- Ir2Ni [Pnma]: DFT (r2SCAN) E_f 0.06 eV/atom
- Al4CoMg [Cmcm]: DFT (r2SCAN) E_f -0.15 eV/atom
- SeO2 [Pna21]: r2SCAN+rVV10 E_f -0.72 eV/atom [measured: SeO2 (P42/mbc): formation enthalpy -236.1 kJ/mol (298 K)]
- B6NbZr2 [P6/mmm]: DFT (r2SCAN) E_f -0.96 eV/atom
- B4CN2 [P42/mmc]: DFT (PBEsol) E_f -0.47 eV/atom
- AlGa5Os2 [Cmm2]: DFT (r2SCAN) E_f -0.33 eV/atom
- C2HfN4 [Fddd]: DFT (PBEsol) E_f -0.51 eV/atom
- Cu2O4Pb3 [P4/mnc]: r2SCAN+U E_f -1.03 eV/atom
- Mg3O12Ti4Zn [R3]: DFT (r2SCAN) E_f -3.10 eV/atom
- In5La3O12 [Ia-3d]: hybrid DFT (HSE06) E_f -2.33 eV/atom
- Cs2AgIn3Te6 [C2/c]: r2SCAN+rVV10 E_f -0.72 eV/atom
- AlN4Sc4 [I4/mmm]: DFT (r2SCAN) E_f -1.88 eV/atom